{"compound": "T2-MgAl₂C₂", "space_group": "P3̄m1", "method": "r²SCAN", "elastic constant C11 [GPa]": 357, "elastic constant C12 [GPa]": 86.9, "elastic constant C13 [GPa]": 47.8, "elastic constant C33 [GPa]": 245, "elastic constant C44 [GPa]": 92.3, "elastic constant C14 [GPa]": -57.9}